First-principles data

[MACE-MPA-0 (machine-learned potential)] CaGaSiH [P3m1], biaxially strained by +3% in the (0001) plane: lowest optical phonon at the zone centre (negative if imaginary) = 134.7 cm⁻¹